amorphous InGaZnO4 (cooled at 270 K/ps), O atom (neighbours Ga at 1.82 Å (which has 3 O), Zn at 2.07 Å (4 O), Zn at 2.12 Å (5 O), In at 2.38 Å (6 O); 2.65 Å from the defect) at an O vacancy (charge +1; the missing O was bonded to 2 Ga and 1 Zn; nearest metals Ga at 1.8 Å, Ga at 2.0 Å, Zn at 2.5 Å, Zn at 3.1 Å and In at 3.3 Å)
functional: LAK on r²SCAN geometries
remark: not checked against measurements; a learned potential made the glass; this form is never the stable one in HSE06
¹⁷O isotropic hyperfine coupling constant: -39.6 MHz
oxygen-17 principal hyperfine parameter A of smallest magnitude: -24.2 MHz
intermediate-magnitude principal value of the ¹⁷O hyperfine tensor: -24.7 MHz
principal value of A(¹⁷O) with the largest magnitude: -69.9 MHz